Computed values

The (100) surface of LaMnFeSi2 (I-4m2) (4.0 Å film) was studied in PBEsol, where its workfunction equals 3.7 eV.
Within HSE06, the (100) surface of orthorhombic Ag1 Ni2 Sn1 (Ama2, orthorhombic) (8.8 Å thick) is found to have a workfunction of 4.6 eV.
Within HSE06, the (110) surface of CrRh8 (I4/mmm) (11.3 Å film) is found to have a workfunction of 4.9 eV.
The (001) surface of orthorhombic Au3 Yb1 (Pmmn, orthorhombic) (5.2 Å thick) was studied in r2SCAN (remark: doubtful: the cells may differ in a second way, such as a distortion that only some of them made, so their differences needn't come from the stated change), where its workfunction equals 4.5 eV.
A (110) film of HfAuCuIn (about 9 Å thick, with Ni for the outermost Cu) was studied in vdW-DF3-opt1, where its workfunction equals 4.5 eV.
Within PBEsol, the (101) surface of tetragonal Ni4 Sn2 Sr1 (I4/mcm, tetragonal) (13.7 Å thick) is found to have a workfunction of 3.7 eV.
The (100) surface of tetragonal B2 La2 N3 Ni2 Y1 (I4/mmm, tetragonal) (5.5 Å thick) was studied in r2SCAN, where its workfunction equals 2.7 eV.
The (110) surface of tetragonal Ca2 Mg3 Y1 (P4/mmm, tetragonal) (10.8 Å thick) was studied in r2SCAN, where its workfunction equals 3.3 eV.
The (110) surface of tetragonal Au4 Pt5 (I4/mmm, tetragonal) (12.0 Å thick) was studied in HSE06, where its workfunction equals 5.5 eV.
The (11-20) surface of hexagonal C2 Ge1 V4 Zn1 (P-6m2, hexagonal) (5.9 Å thick) was studied in r2SCAN+rVV10, where its workfunction equals 4.0 eV.
The (0001) surface of trigonal In2 Sn7 (P-31m, trigonal) (8.6 Å thick) was studied in vdW-DF-cx, where its workfunction equals 3.7 eV.
The (11-20) surface of trigonal La1 Pd1 Pt2 Si2 (P-3m1, trigonal) (10.5 Å thick) was studied in SG4, where its workfunction equals 4.1 eV.
The (001) surface of monoclinic Au8 In1 Sn2 (C2/m, monoclinic) (19.3 Å thick) was studied in r2SCAN (remark: doubtful: the cells may differ in a second way, such as a distortion that only some of them made, so their differences needn't come from the stated change), where its workfunction equals 4.6 eV.
The (110) surface of tetragonal N5 Nb4 (I4/m, tetragonal) (19.3 Å thick) was studied in MS-PBEl, where its workfunction equals 3.2 eV.
Within HSE06, the (11-20) surface of hexagonal N2 P1 Sn1 Zr4 (P-6m2, hexagonal) (5.0 Å thick) is found to have a workfunction of 3.4 eV.
Within r2SCAN, the (10-10) surface of HfMo2N3 (P6322) (13.0 Å film) (remark: doubtful: the differences between the cells may be largely numerical noise or rounding) is found to have a workfunction of 3.4 eV.